## amorphous SiBCN with 8% H (modelled as Si28B24N54C8H10), reaction B-C + H2 → B-H + H-C of one molecule with one B-C bond, at one 1.42 Å bond picked for a low product, with the attacked B bonded to 1 N and 1 C, and the leaving C to 1 B and 2 Si at angles of 117° and 125° to the bond
rev-vdW-DF2 on r²SCAN+rVV10 geometries results
remark: barely checked against measurements; the glass is a bond-switching model; other bonds change too; this glass's gap and easiest reactions may be those of defects; probably about 0.2 eV too low, to judge by coupled cluster on molecules; the attacked bond doesn't fully break
transition state energy E<sub>TS</sub> (referenced to the free gas and pristine glass): 1.18 eV
ΔE‡ relative to the molecule's lowest minimum beside the bond: 1.38 eV

## amorphous Ta2O5 with 4.7 OH per nm², reaction O-[C3H9Si]* + Hf(NMe2)4 → O-Hf(NMe2)3* + [C3H9Si]NMe2 (Hf(NMe2)4 = tetrakis(dimethylamido)hafnium) at a full inhibitor layer of (dimethylamino)trimethylsilane (bound by SiMe3(NMe2) + H* → SiC3H9* + C2H7N; 3.9 per nm²), 1.27 nm² cell
optB88-vdW//r²SCAN+rVV10 results
remark: not checked against measurements; from a constrained structure, not a true saddle; one patch of a glass that a learned potential made; the slab has a lower form
transition-state energy relative to the separated reactants: 2.27 eV
activation barrier from the adsorbed state: 3.23 eV

## TiN (100), bare, reaction MoO2Cl2 → MoO2Cl* + Cl* at a full inhibitor layer of hexafluoroacetylacetone (enol) (bound by Hhfac → C5HO2F6* + ½ H2; 2.8 per nm²), 1.78 nm² cell
optB88-vdW//r²SCAN+rVV10 results
remark: not checked against measurements; an unconfirmed saddle
transition-state energy relative to the separated reactants: 0.44 eV
change in transition-state energy due to the inhibitor (inhibited − uninhibited, most favorable site on each): 3.92 eV

## Mo (110), bare, reaction Hf(NMe2)4 → C8H23HfN4* + H* (by C-H scission; Hf(NMe2)4 = tetrakis(dimethylamido)hafnium) at a full inhibitor layer of acetylacetone (enol) (bound by Hacac → C5H7O2* + ½ H2; 3.3 per nm²), 1.54 nm² cell
rev-vdW-DF2//r²SCAN+rVV10 results
remark: not checked against measurements
transition-state energy relative to the separated reactants: 1.73 eV
activation barrier from the adsorbed state: 2.37 eV
change in transition-state energy due to the inhibitor (inhibited − uninhibited, most favorable site on each): 4.55 eV